Computed values

Crystal, Space group, Theory, Volume [Å³/atom]
ordered W0.5Mo0.5N, "P3m1, No. 156", PET-OMat-S (machine-learned potential), 10.2